r2SCAN predicts that C on O's site next to Sn on Hf's site in monoclinic HfO2 [P21/c] (charge +2, at a 3-fold site of O, C1 symmetry, local vibrational mode: the 3rd highest of 3) (remark: its lab check passed, but had no case like this) has a ¹²C→¹³C isotope shift of the harmonic frequency for the defect's C atom of -20.5 cm⁻¹ and a change in harmonic vibrational frequency on ¹⁸O labelling of one ¹⁶O lying 1.44 Å from the C of the defect of -8.8 cm⁻¹.
r2SCAN gives C on Si's site next to Cl on C's site in 4H-SiC [P63mc] (4H polytype, charge +3, Cs symmetry, local vibrational mode: the highest of 4) (remark: may lie within the host's longitudinal optical band) a ¹²C→¹³C isotope shift of the harmonic frequency for the defect's C atom of -19.4 cm⁻¹.
r2SCAN gives the (N$_\text{Si}$ + N$_\text{Si}$) complex in diamond cubic silicon [Fd$\bar{3}$m, cubic] (charge 0, D3d symmetry, local vibrational mode: the 2nd highest of 2, shared by the defect's N and N, 2-fold degenerate) a harmonic isotopic shift on replacing both ¹⁴N atoms of the defect with ¹⁵N of -17.8 cm⁻¹.